According to r2SCAN+rVV10, TlGdS2 (R-3m) has an average QTAIM charge of Tl of 0.61 e, an average QTAIM charge of Gd of 1.92 e and an average QTAIM charge of S of -1.26 e.
At the r2SCAN+rVV10 level, KMgSb (P4/nmm, No. 129) shows a B/G of 1.63, a longitudinal sound velocity of 3.86 km/s, a transverse wave speed cT of 2.24 km/s, a Debye velocity of 2.49 km/s, a Debye temperature TD of 235 K and a κL,min of 0.47 W/m·K.
According to r2SCAN shifted to the HSE06 gap, Mg2MnN2 (C2/m) has a calculated absorption onset relative to the band gap of 0.55 eV, a threshold energy for direct absorption of 10 per micrometer of 1.63 eV, a 589 nm absorption coefficient due to k-conserving transitions of 36 per μm and a photovoltaic efficiency limit of a 0.5 μm film from direct optical transitions of 13.8 %.
According to r2SCAN + spin-orbit coupling, O4SSr (P21/c, No. 14) has an Eg (r2SCAN+SOC) of 6.86 eV.
According to DFT-r2SCAN, Pd12SbSc3 (P4/mmm, No. 123) has a real permittivity ε′ at 633 nm of 12 and an Im(ε) at 633 nm of 25.
According to DFT-r2SCAN, Na2PdP (Cmcm) has a mean atomic volume of 20.2 A^3/atom.
At the DFT-r2SCAN level, AuCu4Pd (P21/m, No. 11) shows an Im ε_inter at ħω = 0.5 eV of 46, an Im ε_inter at ħω = 0.75 eV of 39, an Im ε_inter at ħω = 1 eV of 31, an Im ε_inter at ħω = 1.25 eV of 20, an Im ε_inter at ħω = 1.5 eV of 15 and an Im ε_inter at ħω = 2 eV of 12.
According to r2SCAN+rVV10, NdSeTe2 (Cmcm, No. 63) has an Im ε_inter at ħω = 0.5 eV of 14, an Im ε_inter at ħω = 0.75 eV of 19, an Im ε_inter at ħω = 1 eV of 8.5, an Im ε_inter at ħω = 1.25 eV of 4.2, an Im ε_inter at ħω = 1.5 eV of 2.7 and an Im ε_inter at ħω = 2 eV of 1.7.
According to DFT-r2SCAN, In8Ga3Sn4 (P-4m2) has a width of the hyperbolic region of 0.00 eV and an average interband contribution to Im(ε) in the 800–2500 nm range of 113.
At the DFT-r2SCAN level, Co4IrS8 (C2/m, No. 12) shows an atomization energy per atom with SOC of 4.16 eV/atom.
At the DFT-HSE06 level, AlCoO8W2 (P-1, No. 2) shows a calculated minimum vertical gap between the valence and conduction bands of 1.05 eV.
At the DFT-r2SCAN level, AlCo2Zr6 (Immm, No. 71) shows a formation energy from the elements of -0.18 eV/atom.
At the r2SCAN + spin-orbit coupling level, AgInO8S2 (R-3, No. 148) shows a spin splitting ΔEVB of 0.00 meV, a linear-in-k valence-band spin-splitting parameter of 0.00 eV Å, an energy separation of the spin-split conduction bands of 0.00 meV and a conduction-band spin-splitting constant α of 0.00 eV Å.
At the DFT-HSE06 level, Sb3ScY2 (C2/m, No. 12) shows a calculated energy gap of 0.00 eV.
At the DFT-r2SCAN level, PuIn3 (Pm-3m) shows an Im ε_inter at ħω = 3 eV of 11 and an Im ε_inter at ħω = 5 eV of 8.5.
At the DFT-HSE06 level, ordered YGa1.5Al1.5B4O12 (P1, No. 1) shows a calculated energy gap of 7.12 eV.
At the DFT-r2SCAN level, V4Al5 (C2/m) shows a mean atomic volume of 14.8 A^3/atom.
According to r2SCAN+rVV10, KPSn (R3m, No. 160) has an n-type DOS effective mass of 1.3 mₑ, an effective density of states for electrons at T = 300 K of 3.6e+19 cm^-3, an energy separation to the next conduction band of 1.35 eV, a hole effective mass of 0.51 mₑ, a mh* (DOS) of 1.9 mₑ and an effective density of states in the valence band at 300 K of 6.7e+19 cm^-3.
At the DFT-r2SCAN level, Al2IrV (Fm-3m, No. 225) shows an Im ε_inter at ħω = 3 eV of 12 and an Im ε_inter at ħω = 5 eV of 10.
At the DFT-r2SCAN level, InY2Zn3 (Fmmm, No. 69) shows a real permittivity ε′ at 633 nm of -4.8 and an Im(ε) at 633 nm of 11.
According to r2SCAN+rVV10, Ac2PaRb2S6 (C2/m, No. 12) has a spin splitting between the valence band edges of 2.26 eV and an opposite-spin conduction band edge above the CBM of 0.11 eV.
At the r2SCAN+U level, Ca3Mn4O12Y (Pm, No. 6) shows a maximum ρλ over the transport axes of 50.0 ×10⁻¹⁶ Ω m² and a transport spin polarization of 100 %.
At the r2SCAN+U level, FeInLa2O6 (P21/c, No. 14) shows a largest sphere-integrated spin magnetic moment of 4.01 μ_B and an energy difference E_non-AM − EAM between the most stable non-altermagnetic and altermagnetic orders of -1.1 meV per magnetic atom.
According to DFT-r2SCAN, HfOZr (P21/c, No. 14) (remark: metallic, and in good metals electrons carry most of the heat) has an electronic contribution to the thermal conductivity at 300 K (Wiedemann–Franz law) of 17 W/m·K, a B/G of 1.68, a longitudinal sound velocity of 5.59 km/s, a transverse wave speed cT of 3.22 km/s, a Debye velocity of 3.57 km/s, a Debye temperature TD of 426 K and a κL,min of 1.1 W/m·K.